| compound | system | theory | remark | result |
|---|---|---|---|---|
| hcp Ru(0001) roughened by a compact island of about half a monolayer of its own atoms | 101 Å² surface supercell | LAK + Boltzmann transport | the same calculation in r2SCAN missed its lab check | degree of diffuse electron scattering, 1 - p (0 when purely specular) 0.699; resistivity size-effect coefficient per surface, Δρ × t, thick-film limit 5.01 μΩ cm nm |
| amorphous Al₂O₃ with 7.2 OH/nm² | bis(ethylbenzene)molybdenum adsorbed on a full inhibitor layer of ethanol (bound by EtOH + OH* → C2H5O* + H2O; 5.4 per nm²), less one molecule per cell,, cell footprint 1.11 nm² | optB88-vdW//r2SCAN+rVV10 | not checked against measurements; crowded by its periodic images; one patch of a glass that a learned potential made; the slab has a lower form | non-dissociative adsorption energy (negative if bound) -1.28 eV |